When InGa5P2Bi4 (P3m1, no. 156) is calculated with rSCAN, the average DOS within approximately ±0.4 eV of the Fermi level is 0.126 states/eV per atom.
We ran AM05 on CdScPdNi (P-43m, no. 215) and found that its average DOS within approximately ±0.4 eV of the Fermi level is 0.574 states/eV per atom.
When Ge6PbSe8 (R-3) is calculated with optB88-vdW, the average DOS within approximately ±0.4 eV of the Fermi level is 0.389 states/eV per atom.
We ran HSE06+D3(BJ) on C12H12Br4CuN2 (P-1, no. 2) (+0.8% isotropic strain within the (100) plane) (remark: doubtful: a missing or small moment may come from starting with too little spin, or none) and found that its average DOS within approximately ±0.4 eV of the Fermi level is 0.068 states/eV per atom.
We ran vdW-DF-cx on VCoSi (Pnma, no. 62) (sheared by +5.4% between the [100] and [010] axes) and found that its average DOS within approximately ±0.4 eV of the Fermi level is 0.739 states/eV per atom.
When Zr7C3N4 (R-3m) (-1.5% uniaxial strain along [11-20], other dimensions held) is calculated with DFT (r2SCAN), the average DOS within approximately ±0.4 eV of the Fermi level is 0.255 states/eV per atom, the energy relative to the unstrained structure is 4.526 meV atom⁻¹ and the applied uniaxial stress (σ > 0 for tension) is -7.567 GPa.
We ran hybrid DFT (HSE06) on HfW4Si3C8 (P3m1) (+3% biaxial strain in the (0001) plane, other dimensions held) and found that its average DOS within approximately ±0.4 eV of the Fermi level is 0.349 states/eV per atom.
We ran hybrid DFT (HSE06) on MgY2Zn2Cd2 (P-1, no. 2) (ordered, space group P-1, 43% unlike pairs) and found that its average DOS within approximately ±0.4 eV of the Fermi level is 0.480 states/eV per atom.
We ran LAK on La2MnPt3As4 (P-4m2) (no spin) and found that its average DOS within approximately ±0.4 eV of the Fermi level is 0.453 states/eV per atom.
When Cr4FeCoAl6 (Amm2, no. 38) is calculated with DFT (PBEsol) (remark: not the ground state), the average DOS within approximately ±0.4 eV of the Fermi level is 0.619 states/eV per atom, the degree of spin polarisation around EF is -26.46 % and the maximum atom-resolved spin moment is 2.467 μ_B.
When Au4SnGeSb2 (P2/m, no. 10) is calculated with DFT (PBEsol), the average DOS within approximately ±0.4 eV of the Fermi level is 0.408 states/eV per atom.
When IrMn (P4/mmm) (+3.6% shear strain between [110] and [001]) is calculated with rVV10, the average DOS within approximately ±0.4 eV of the Fermi level is 1.047 states/eV per atom, the energy relative to the unstrained structure is 10.94 meV atom⁻¹ and the shear component of the stress tensor is 7.209 GPa.
When HfTiNb2Si8 (P2, no. 3) is calculated with DFT (PBEsol), the average DOS within approximately ±0.4 eV of the Fermi level is 0.274 states/eV per atom.
When FeNi5Al (P4/mmm, no. 123) is calculated with DFT (PBEsol) (remark: not the ground state), the average DOS within approximately ±0.4 eV of the Fermi level is 1.190 states/eV per atom, the VRH shear modulus G is 64.40 GPa, the E_VRH is 171.5 GPa, the Γ-point frequency of the computational cell's topmost phonon branch is 407.5 cm^-1, the maximum atom-resolved spin moment is 2.714 μ_B and the νH is 0.331.
When FeGa4Al (I4/mcm, no. 140) (+3% axial strain in the [110] direction) is calculated with DFT (r2SCAN), the average DOS within approximately ±0.4 eV of the Fermi level is 0.397 states/eV per atom, the degree of spin polarisation around EF is -33.61 % and the maximum atom-resolved spin moment is 1.603 μ_B.
When Nb5Ge3 (I4/mcm, no. 140) (under 15 GPa pressure) is calculated with DFT (r2SCAN), the average DOS within approximately ±0.4 eV of the Fermi level is 0.388 states/eV per atom.